Computed values

When p-type conduction in SrCa2BN3 (P4/mmm, tetragonal) is calculated with r2SCAN+SOC (remark: The undoped crystal's own electrons and holes change the coefficient by 10 μV/K or more up to 10¹⁹ per cm³ at 600 K and up to 10¹⁹ at 900 K, and the second set's often at heavier doping and lower temperature too. Those values, of which some even have their sign reversed, hang on the gap, and on giving electrons and holes the same relaxation time. r2SCAN usually makes a gap too narrow. HSE06 gives these bands a gap of 0.87 eV), the Seebeck coefficient S at T = 600 K and doping concentration 1e+18 cm⁻³ is 223 μV K⁻¹, the Seebeck coefficient S at T = 600 K and doping concentration 1e+19 cm⁻³ is 438 μV K⁻¹, the Seebeck coefficient S at T = 600 K and doping concentration 1e+20 cm⁻³ is 254 μV K⁻¹ and the Seebeck coefficient S at T = 600 K and doping concentration 1e+21 cm⁻³ is 80 μV K⁻¹. We ran r2SCAN+SOC on electrons as charge carriers in strontium tetrafluoroborate (P-3m1, trigonal) and found that its Seebeck coefficient S at T = 600 K and doping concentration 1e+18 cm⁻³ is -543 μV K⁻¹, its Seebeck coefficient S at T = 600 K and doping concentration 1e+19 cm⁻³ is -346 μV K⁻¹, its Seebeck coefficient S at T = 600 K and doping concentration 1e+20 cm⁻³ is -163 μV K⁻¹ and its Seebeck coefficient S at T = 600 K and doping concentration 1e+21 cm⁻³ is -48 μV K⁻¹. We ran r2SCAN+SOC on p-type conduction in silver zinc indium selenide (AgZnInSe3) (Cm, monoclinic) (remark: The undoped crystal's own electrons and holes change the coefficient by 10 μV/K or more up to 10¹⁹ per cm³ at 600 K and up to 10¹⁹ at 900 K, and the second set's often at heavier doping and lower temperature too. Those values, of which some even have their sign reversed, hang on the gap, and on giving electrons and holes the same relaxation time. r2SCAN usually makes a gap too narrow. HSE06 gives these bands a gap of 0.93 eV) and found that its Seebeck coefficient S at T = 600 K and doping concentration 1e+18 cm⁻³ is 144 μV K⁻¹, its Seebeck coefficient S at T = 600 K and doping concentration 1e+19 cm⁻³ is 421 μV K⁻¹, its Seebeck coefficient S at T = 600 K and doping concentration 1e+20 cm⁻³ is 235 μV K⁻¹ and its Seebeck coefficient S at T = 600 K and doping concentration 1e+21 cm⁻³ is 63 μV K⁻¹. We ran HSE06+SOC on electrons in Na3RhH6 (Pnma) and found that its Seebeck coefficient S at T = 600 K and doping concentration 1e+18 cm⁻³ is -594 μV K⁻¹, its Seebeck coefficient S at T = 600 K and doping concentration 1e+19 cm⁻³ is -397 μV K⁻¹, its Seebeck coefficient S at T = 600 K and doping concentration 1e+20 cm⁻³ is -208 μV K⁻¹ and its Seebeck coefficient S at T = 600 K and doping concentration 1e+21 cm⁻³ is -67 μV K⁻¹. We ran r2SCAN+SOC on electrons in CdSiSb2 (I-42d) (remark: The undoped crystal's own electrons and holes change the coefficient by 10 μV/K or more up to 10¹⁸ per cm³ at 900 K, and the second set's often at heavier doping and lower temperature too. Those values hang on the gap, and on giving electrons and holes the same relaxation time. r2SCAN usually makes a gap too narrow. HSE06 gives these bands a gap of 0.84 eV) and found that its Seebeck coefficient S at T = 600 K and doping concentration 1e+18 cm⁻³ is -397 μV K⁻¹, its Seebeck coefficient S at T = 600 K and doping concentration 1e+19 cm⁻³ is -268 μV K⁻¹, its Seebeck coefficient S at T = 600 K and doping concentration 1e+20 cm⁻³ is -167 μV K⁻¹ and its Seebeck coefficient S at T = 600 K and doping concentration 1e+21 cm⁻³ is -72 μV K⁻¹. We ran HSE06+SOC on electrons as charge carriers in Ag2HgGeS4 (I-42m, tetragonal) and found that its Seebeck coefficient S at T = 600 K and doping concentration 1e+18 cm⁻³ is -352 μV K⁻¹, its Seebeck coefficient S at T = 600 K and doping concentration 1e+19 cm⁻³ is -169 μV K⁻¹ and its Seebeck coefficient S at T = 600 K and doping concentration 1e+20 cm⁻³ is -55 μV K⁻¹. We ran r2SCAN+SOC on electrons as charge carriers in Cu2HgSiS4 (Pmn21, orthorhombic) (remark: The undoped crystal's own electrons and holes change the coefficient by 10 μV/K or more up to 10¹⁸ per cm³ at 900 K, and the second set's often at heavier doping and lower temperature too. Those values hang on the gap, and on giving electrons and holes the same relaxation time. r2SCAN usually makes a gap too narrow. HSE06 gives these bands a gap of 1.64 eV) and found that its Seebeck coefficient S at T = 600 K and doping concentration 1e+18 cm⁻³ is -397 μV K⁻¹, its Seebeck coefficient S at T = 600 K and doping concentration 1e+19 cm⁻³ is -211 μV K⁻¹ and its Seebeck coefficient S at T = 600 K and doping concentration 1e+20 cm⁻³ is -82 μV K⁻¹. When p-type conduction in barium calcium bismuth arsenide (BaCa2BiAs) (P4mm, tetragonal) is calculated with r2SCAN+SOC, the Seebeck coefficient S at T = 600 K and doping concentration 1e+18 cm⁻³ is 648 μV K⁻¹, the Seebeck coefficient S at T = 600 K and doping concentration 1e+19 cm⁻³ is 451 μV K⁻¹, the Seebeck coefficient S at T = 600 K and doping concentration 1e+20 cm⁻³ is 260 μV K⁻¹ and the Seebeck coefficient S at T = 600 K and doping concentration 1e+21 cm⁻³ is 101 μV K⁻¹. We ran r2SCAN+SOC on electrons as charge carriers in tungsten aluminum boride MAB phase (remark: The undoped crystal's own electrons and holes change the coefficient by 10 μV/K or more up to 10²¹ per cm³ at 300 K, up to 10²¹ at 600 K and up to 10²¹ at 900 K, and the second set's often at heavier doping and lower temperature too. Those values hang on the overlap, and on giving electrons and holes the same relaxation time. r2SCAN can close a real gap. HSE06 gives these bands no gap) and found that its Seebeck coefficient S at T = 600 K and doping concentration 1e+18 cm⁻³ is -22 μV K⁻¹, its Seebeck coefficient S at T = 600 K and doping concentration 1e+19 cm⁻³ is -22 μV K⁻¹, its Seebeck coefficient S at T = 600 K and doping concentration 1e+20 cm⁻³ is -22 μV K⁻¹ and its Seebeck coefficient S at T = 600 K and doping concentration 1e+21 cm⁻³ is -25 μV K⁻¹. We ran HSE06+SOC on p-type conduction in indium niobate (P2/c, monoclinic) and found that its Seebeck coefficient S at T = 600 K and doping concentration 1e+18 cm⁻³ is 808 μV K⁻¹, its Seebeck coefficient S at T = 600 K and doping concentration 1e+19 cm⁻³ is 610 μV K⁻¹, its Seebeck coefficient S at T = 600 K and doping concentration 1e+20 cm⁻³ is 413 μV K⁻¹ and its Seebeck coefficient S at T = 600 K and doping concentration 1e+21 cm⁻³ is 226 μV K⁻¹. We ran r2SCAN+SOC on electrons as charge carriers in CaPd(BO3)2 (R-3, rhombohedral) and found that its Seebeck coefficient S at T = 600 K and doping concentration 1e+18 cm⁻³ is -828 μV K⁻¹, its Seebeck coefficient S at T = 600 K and doping concentration 1e+19 cm⁻³ is -630 μV K⁻¹, its Seebeck coefficient S at T = 600 K and doping concentration 1e+20 cm⁻³ is -432 μV K⁻¹ and its Seebeck coefficient S at T = 600 K and doping concentration 1e+21 cm⁻³ is -233 μV K⁻¹. When p-type conduction in NaHg2O2I (P6222, hexagonal) is calculated with HSE06+SOC, the Seebeck coefficient S at T = 600 K and doping concentration 1e+18 cm⁻³ is 700 μV K⁻¹, the Seebeck coefficient S at T = 600 K and doping concentration 1e+19 cm⁻³ is 501 μV K⁻¹, the Seebeck coefficient S at T = 600 K and doping concentration 1e+20 cm⁻³ is 304 μV K⁻¹ and the Seebeck coefficient S at T = 600 K and doping concentration 1e+21 cm⁻³ is 117 μV K⁻¹. We ran r2SCAN+SOC on holes in PtAs2 (Pa-3) (remark: The undoped crystal's own electrons and holes change the coefficient by 10 μV/K or more up to 10¹⁹ per cm³ at 600 K and up to 10¹⁹ at 900 K, and the second set's often at heavier doping and lower temperature too. Those values hang on the gap, and on giving electrons and holes the same relaxation time. r2SCAN usually makes a gap too narrow. HSE06 gives these bands a gap of 0.64 eV) and found that its Seebeck coefficient S at T = 600 K and doping concentration 1e+18 cm⁻³ is 176 μV K⁻¹, its Seebeck coefficient S at T = 600 K and doping concentration 1e+19 cm⁻³ is 406 μV K⁻¹, its Seebeck coefficient S at T = 600 K and doping concentration 1e+20 cm⁻³ is 234 μV K⁻¹ and its Seebeck coefficient S at T = 600 K and doping concentration 1e+21 cm⁻³ is 89 μV K⁻¹. We ran r2SCAN+SOC on p-type conduction in yttrium silver chromium oxide (YAgCr2O8) (I-4, tetragonal) (remark: The undoped crystal's own electrons and holes change the coefficient by 10 μV/K or more up to 10¹⁸ per cm³ at 900 K, and the second set's often at heavier doping and lower temperature too. Those values hang on the gap, and on giving electrons and holes the same relaxation time. r2SCAN usually makes a gap too narrow. HSE06 gives these bands a gap of 2.37 eV; The holes are so heavy that they may hop rather than move in bands, which the calculation assumes) and found that its Seebeck coefficient S at T = 600 K and doping concentration 1e+18 cm⁻³ is 815 μV K⁻¹, its Seebeck coefficient S at T = 600 K and doping concentration 1e+19 cm⁻³ is 617 μV K⁻¹, its Seebeck coefficient S at T = 600 K and doping concentration 1e+20 cm⁻³ is 419 μV K⁻¹ and its Seebeck coefficient S at T = 600 K and doping concentration 1e+21 cm⁻³ is 220 μV K⁻¹. When holes in LiY3Si2O8F2 (C2/c) is calculated with HSE06+SOC (remark: The holes are so heavy that they may hop rather than move in bands, which the calculation assumes), the Seebeck coefficient S at T = 600 K and doping concentration 1e+18 cm⁻³ is 775 μV K⁻¹, the Seebeck coefficient S at T = 600 K and doping concentration 1e+19 cm⁻³ is 577 μV K⁻¹, the Seebeck coefficient S at T = 600 K and doping concentration 1e+20 cm⁻³ is 379 μV K⁻¹ and the Seebeck coefficient S at T = 600 K and doping concentration 1e+21 cm⁻³ is 181 μV K⁻¹. We ran HSE06+SOC on p-type conduction in Al5O3N3 (Pmm2, orthorhombic) and found that its Seebeck coefficient S at T = 600 K and doping concentration 1e+18 cm⁻³ is 757 μV K⁻¹, its Seebeck coefficient S at T = 600 K and doping concentration 1e+19 cm⁻³ is 559 μV K⁻¹, its Seebeck coefficient S at T = 600 K and doping concentration 1e+20 cm⁻³ is 359 μV K⁻¹ and its Seebeck coefficient S at T = 600 K and doping concentration 1e+21 cm⁻³ is 152 μV K⁻¹. We ran r2SCAN+SOC on p-type conduction in β-zirconium nitride iodide (remark: The undoped crystal's own electrons and holes change the coefficient by 10 μV/K or more up to 10¹⁸ per cm³ at 600 K and up to 10¹⁹ at 900 K, and the second set's often at heavier doping and lower temperature too. Those values hang on the gap, and on giving electrons and holes the same relaxation time. r2SCAN usually makes a gap too narrow. HSE06 gives these bands a gap of 1.07 eV) and found that its Seebeck coefficient S at T = 600 K and doping concentration 1e+18 cm⁻³ is 471 μV K⁻¹, its Seebeck coefficient S at T = 600 K and doping concentration 1e+19 cm⁻³ is 336 μV K⁻¹, its Seebeck coefficient S at T = 600 K and doping concentration 1e+20 cm⁻³ is 156 μV K⁻¹ and its Seebeck coefficient S at T = 600 K and doping concentration 1e+21 cm⁻³ is 47 μV K⁻¹. We ran HSE06+SOC on electrons as charge carriers in calcium titanium oxide (Ca6TiO8) (Fm-3m, cubic) and found that its Seebeck coefficient S at T = 600 K and doping concentration 1e+18 cm⁻³ is -750 μV K⁻¹, its Seebeck coefficient S at T = 600 K and doping concentration 1e+19 cm⁻³ is -552 μV K⁻¹, its Seebeck coefficient S at T = 600 K and doping concentration 1e+20 cm⁻³ is -356 μV K⁻¹ and its Seebeck coefficient S at T = 600 K and doping concentration 1e+21 cm⁻³ is -171 μV K⁻¹. When electrons in LiMgPO4 (Pnma) is calculated with HSE06+SOC, the Seebeck coefficient S at T = 600 K and doping concentration 1e+18 cm⁻³ is -496 μV K⁻¹, the Seebeck coefficient S at T = 600 K and doping concentration 1e+19 cm⁻³ is -300 μV K⁻¹ and the Seebeck coefficient S at T = 600 K and doping concentration 1e+20 cm⁻³ is -126 μV K⁻¹. When holes in Na5ReO6 (C2/m) is calculated with HSE06+SOC (remark: The holes are so heavy that they may hop rather than move in bands, which the calculation assumes), the Seebeck coefficient S at T = 600 K and doping concentration 1e+18 cm⁻³ is 915 μV K⁻¹, the Seebeck coefficient S at T = 600 K and doping concentration 1e+19 cm⁻³ is 717 μV K⁻¹, the Seebeck coefficient S at T = 600 K and doping concentration 1e+20 cm⁻³ is 518 μV K⁻¹ and the Seebeck coefficient S at T = 600 K and doping concentration 1e+21 cm⁻³ is 319 μV K⁻¹. We ran r2SCAN+SOC on electrons as charge carriers in scandium(III) telluride (P-31c, trigonal) (remark: The undoped crystal's own electrons and holes change the coefficient by 10 μV/K or more up to 10¹⁹ per cm³ at 300 K, up to 10²⁰ at 600 K and up to 10²⁰ at 900 K, and the second set's often at heavier doping and lower temperature too. Those values, of which some even have their sign reversed, hang on the gap, and on giving electrons and holes the same relaxation time. r2SCAN usually makes a gap too narrow. HSE06 gives these bands a gap of 0.54 eV) and found that its Seebeck coefficient S at T = 600 K and doping concentration 1e+18 cm⁻³ is 129 μV K⁻¹, its Seebeck coefficient S at T = 600 K and doping concentration 1e+19 cm⁻³ is 56 μV K⁻¹, its Seebeck coefficient S at T = 600 K and doping concentration 1e+20 cm⁻³ is -268 μV K⁻¹ and its Seebeck coefficient S at T = 600 K and doping concentration 1e+21 cm⁻³ is -124 μV K⁻¹. When electrons as charge carriers in niobium pentoxide (C2, monoclinic) is calculated with r2SCAN+SOC, the Seebeck coefficient S at T = 600 K and doping concentration 1e+18 cm⁻³ is -686 μV K⁻¹, the Seebeck coefficient S at T = 600 K and doping concentration 1e+19 cm⁻³ is -488 μV K⁻¹, the Seebeck coefficient S at T = 600 K and doping concentration 1e+20 cm⁻³ is -294 μV K⁻¹ and the Seebeck coefficient S at T = 600 K and doping concentration 1e+21 cm⁻³ is -130 μV K⁻¹. When p-type conduction in Ba2Ge5Si3O18 (P-6, hexagonal) is calculated with HSE06+SOC, the Seebeck coefficient S at T = 600 K and doping concentration 1e+18 cm⁻³ is 754 μV K⁻¹, the Seebeck coefficient S at T = 600 K and doping concentration 1e+19 cm⁻³ is 556 μV K⁻¹, the Seebeck coefficient S at T = 600 K and doping concentration 1e+20 cm⁻³ is 357 μV K⁻¹ and the Seebeck coefficient S at T = 600 K and doping concentration 1e+21 cm⁻³ is 159 μV K⁻¹. We ran HSE06+SOC on electrons as charge carriers in barium calcium sulfide (Ba2CaS3) (P-3m1, trigonal) and found that its Seebeck coefficient S at T = 600 K and doping concentration 1e+18 cm⁻³ is -590 μV K⁻¹, its Seebeck coefficient S at T = 600 K and doping concentration 1e+19 cm⁻³ is -393 μV K⁻¹, its Seebeck coefficient S at T = 600 K and doping concentration 1e+20 cm⁻³ is -203 μV K⁻¹ and its Seebeck coefficient S at T = 600 K and doping concentration 1e+21 cm⁻³ is -60 μV K⁻¹. We ran HSE06+SOC on p-type conduction in rankinite (tricalcium disilicate) and found that its Seebeck coefficient S at T = 600 K and doping concentration 1e+18 cm⁻³ is 722 μV K⁻¹, its Seebeck coefficient S at T = 600 K and doping concentration 1e+19 cm⁻³ is 523 μV K⁻¹, its Seebeck coefficient S at T = 600 K and doping concentration 1e+20 cm⁻³ is 326 μV K⁻¹ and its Seebeck coefficient S at T = 600 K and doping concentration 1e+21 cm⁻³ is 134 μV K⁻¹. We ran r2SCAN+SOC on electrons as charge carriers in monoclinic β-molybdenum trioxide and found that its Seebeck coefficient S at T = 600 K and doping concentration 1e+18 cm⁻³ is -695 μV K⁻¹, its Seebeck coefficient S at T = 600 K and doping concentration 1e+19 cm⁻³ is -497 μV K⁻¹, its Seebeck coefficient S at T = 600 K and doping concentration 1e+20 cm⁻³ is -300 μV K⁻¹ and its Seebeck coefficient S at T = 600 K and doping concentration 1e+21 cm⁻³ is -112 μV K⁻¹. We ran HSE06+SOC on electrons as charge carriers in scheelite-type lutetium orthovanadate (I41/a, tetragonal) and found that its Seebeck coefficient S at T = 600 K and doping concentration 1e+18 cm⁻³ is -722 μV K⁻¹, its Seebeck coefficient S at T = 600 K and doping concentration 1e+19 cm⁻³ is -524 μV K⁻¹, its Seebeck coefficient S at T = 600 K and doping concentration 1e+20 cm⁻³ is -329 μV K⁻¹ and its Seebeck coefficient S at T = 600 K and doping concentration 1e+21 cm⁻³ is -159 μV K⁻¹. We ran HSE06+SOC on electrons as charge carriers in bismuth oxide (Pbcn, orthorhombic) and found that its Seebeck coefficient S at T = 600 K and doping concentration 1e+18 cm⁻³ is -520 μV K⁻¹, its Seebeck coefficient S at T = 600 K and doping concentration 1e+19 cm⁻³ is -324 μV K⁻¹, its Seebeck coefficient S at T = 600 K and doping concentration 1e+20 cm⁻³ is -143 μV K⁻¹ and its Seebeck coefficient S at T = 600 K and doping concentration 1e+21 cm⁻³ is -39 μV K⁻¹. We ran r2SCAN+SOC on electrons in Sr5Si2N6 (C2/c) and found that its Seebeck coefficient S at T = 600 K and doping concentration 1e+18 cm⁻³ is -475 μV K⁻¹, its Seebeck coefficient S at T = 600 K and doping concentration 1e+19 cm⁻³ is -280 μV K⁻¹ and its Seebeck coefficient S at T = 600 K and doping concentration 1e+20 cm⁻³ is -108 μV K⁻¹. We ran HSE06+SOC on electrons as charge carriers in AgCuCdSiS4 (I-4, tetragonal) and found that its Seebeck coefficient S at T = 600 K and doping concentration 1e+18 cm⁻³ is -395 μV K⁻¹, its Seebeck coefficient S at T = 600 K and doping concentration 1e+19 cm⁻³ is -206 μV K⁻¹ and its Seebeck coefficient S at T = 600 K and doping concentration 1e+20 cm⁻³ is -68 μV K⁻¹. When electrons as charge carriers in double perovskite Ba2SmSbO6 is calculated with r2SCAN+SOC, the Seebeck coefficient S at T = 600 K and doping concentration 1e+18 cm⁻³ is -518 μV K⁻¹, the Seebeck coefficient S at T = 600 K and doping concentration 1e+19 cm⁻³ is -328 μV K⁻¹, the Seebeck coefficient S at T = 600 K and doping concentration 1e+20 cm⁻³ is -181 μV K⁻¹ and the Seebeck coefficient S at T = 600 K and doping concentration 1e+21 cm⁻³ is -82 μV K⁻¹. When electrons in Ba3LaIrO6 (R-3c) is calculated with HSE06+SOC, the Seebeck coefficient S at T = 600 K and doping concentration 1e+18 cm⁻³ is -633 μV K⁻¹, the Seebeck coefficient S at T = 600 K and doping concentration 1e+19 cm⁻³ is -435 μV K⁻¹, the Seebeck coefficient S at T = 600 K and doping concentration 1e+20 cm⁻³ is -240 μV K⁻¹ and the Seebeck coefficient S at T = 600 K and doping concentration 1e+21 cm⁻³ is -75 μV K⁻¹.